Computed values

Within SevenNet-l3i5 (machine-learned potential), Sr4Sc2C (space group I41/amd) is found to have a lowest q = 0 optical phonon frequency ν_opt (minus sign if imaginary) of 39.91 cm-1.
Hf₂TaSi₂Ge (space group No. 65) was studied in PET-MAD-S 1.6 (machine-learned potential), where its lowest q = 0 optical phonon frequency ν_opt (minus sign if imaginary) equals -56.71 cm-1.
UReB₃ (space group No. 194) (ε = +2.4% along [11-20], all other strain components zero) was studied in MACE-MPA-0 (machine-learned potential), where its lowest q = 0 optical phonon frequency ν_opt (minus sign if imaginary) equals 102.6 cm-1.
Within DFT-PBEsol, SrO₃ (space group No. 113) is found to have a lowest q = 0 optical phonon frequency ν_opt (minus sign if imaginary) of 84.99 cm-1.
Co5Al3 (space group P3m1) was studied in PET-OMat-S (machine-learned potential), where its lowest q = 0 optical phonon frequency ν_opt (minus sign if imaginary) equals 57.93 cm-1.
YCd₄ (space group No. 51) was studied in DFT-r2SCAN, where its lowest q = 0 optical phonon frequency ν_opt (minus sign if imaginary) equals 38.15 cm-1.
ZrFe₂Ge (space group No. 225) was studied in DFT-PBEsol, where its lowest q = 0 optical phonon frequency ν_opt (minus sign if imaginary) equals 207.0 cm-1.
Within SevenNet-0 (machine-learned potential), SrCd₂As₂ (space group No. 164) (uniaxially strained by -0.8% along [0001]) is found to have a lowest q = 0 optical phonon frequency ν_opt (minus sign if imaginary) of 51.01 cm-1.
V₃NbRu₂ (space group No. 123) was studied in DFT-PBEsol, where its lowest q = 0 optical phonon frequency ν_opt (minus sign if imaginary) equals 80.58 cm-1.
InGa₃Al₄N₂As₆ (space group No. 8) was studied in SevenNet-0 (machine-learned potential), where its lowest q = 0 optical phonon frequency ν_opt (minus sign if imaginary) equals 41.56 cm-1.
Mo₂CrMn₃ (space group No. 166) was studied in PET-OMat-S (machine-learned potential), where its lowest q = 0 optical phonon frequency ν_opt (minus sign if imaginary) equals 129.0 cm-1.
InBi (space group P4/nmm) (+3% biaxial strain in the (100) plane) was studied in DFT-PBEsol, where its lowest q = 0 optical phonon frequency ν_opt (minus sign if imaginary) equals 35.63 cm-1.
Pd6Si (space group P4/mmm) was studied in DFT-r2SCAN, where its lowest q = 0 optical phonon frequency ν_opt (minus sign if imaginary) equals 81.75 cm-1.
LuCr4Cu3O12 (space group Im-3) was studied in DFT-PBEsol, where its lowest q = 0 optical phonon frequency ν_opt (minus sign if imaginary) equals 63.44 cm-1.
Pb₃Sn₃Se₄Te₂ (space group No. 12) was studied in PET-OMAD-S (machine-learned potential), where its lowest q = 0 optical phonon frequency ν_opt (minus sign if imaginary) equals -69.26 cm-1.
SrRuSe3 (space group Pnma) was studied in DFT-r2SCAN, where its lowest q = 0 optical phonon frequency ν_opt (minus sign if imaginary) equals -108.9 cm-1.
TlAuSe (space group No. 129) was studied in BEEF-vdW (remark: doubtful: it relaxed to a cell whose proportions differ from the given one's by over 8%), where its lowest q = 0 optical phonon frequency ν_opt (minus sign if imaginary) equals -67.39 cm-1.
Within DFT-PBEsol, InAlPSb (space group No. 156) is found to have a lowest q = 0 optical phonon frequency ν_opt (minus sign if imaginary) of 44.09 cm-1.
TiCo₂Sn (space group No. 123) ((001)-plane biaxial strain: -0.5%) was studied in DFT-PBEsol, where its lowest q = 0 optical phonon frequency ν_opt (minus sign if imaginary) equals 139.2 cm-1.
Within DFT-PBEsol, ScGaAlN3 (space group P3m1) (+5.4% shear strain between [0001] and [11-20]) is found to have a lowest q = 0 optical phonon frequency ν_opt (minus sign if imaginary) of 88.99 cm-1, a mean clamped-ion dielectric constant of 8.009 and an orientationally averaged refractive index in the long-wavelength limit of 2.830.
Within DFT-PBEsol, CrRuCo₄Al₂ (space group No. 166) is found to have a lowest q = 0 optical phonon frequency ν_opt (minus sign if imaginary) of 139.1 cm-1.
HgZnSTe (space group No. 160) was studied in DFT-PBEsol, where its lowest q = 0 optical phonon frequency ν_opt (minus sign if imaginary) equals 33.19 cm-1.
Within DFT-PBEsol, boron subarsenide (B₆As) (+2.25% shear, axes [0001] and [11-20]) is found to have a lowest q = 0 optical phonon frequency ν_opt (minus sign if imaginary) of 222.8 cm-1, a mean clamped-ion dielectric constant of 7.760 and an orientationally averaged refractive index in the long-wavelength limit of 2.786.
MgAg2ZrSe4 (space group I-4) was studied in PET-OMat-S (machine-learned potential), where its lowest q = 0 optical phonon frequency ν_opt (minus sign if imaginary) equals 26.39 cm-1.
Within PET-MAD-S 1.6 (machine-learned potential), Hg3Zn3SeTe5 (space group P3m1) is found to have a lowest q = 0 optical phonon frequency ν_opt (minus sign if imaginary) of 18.08 cm-1.
Within SevenNet-l3i5 (machine-learned potential), Nb₃CrN₄ (space group No. 166) is found to have a lowest q = 0 optical phonon frequency ν_opt (minus sign if imaginary) of 84.16 cm-1.
Ru₂CoPt₄Cu (space group No. 123) was studied in DFT-PBEsol, where its lowest q = 0 optical phonon frequency ν_opt (minus sign if imaginary) equals 83.52 cm-1.
TaW₃Si₈ (space group No. 12) was studied in PET-OMAD-S (machine-learned potential), where its lowest q = 0 optical phonon frequency ν_opt (minus sign if imaginary) equals 137.5 cm-1.
Within DFT-PBEsol, La5Ge4 (space group C2/m) is found to have a lowest q = 0 optical phonon frequency ν_opt (minus sign if imaginary) of 37.88 cm-1.
Within MACE-MPA-0 (machine-learned potential), Ba₂MgCd₄Al₃ (space group No. 115) is found to have a lowest q = 0 optical phonon frequency ν_opt (minus sign if imaginary) of 48.04 cm-1.
Within DFT-PBEsol, Ti2FeCu9 (space group P4/mmm) is found to have a lowest q = 0 optical phonon frequency ν_opt (minus sign if imaginary) of 70.73 cm-1.
Within DFT-PBEsol, Mg₃YTe₄ (space group No. 65) is found to have a lowest q = 0 optical phonon frequency ν_opt (minus sign if imaginary) of 40.89 cm-1.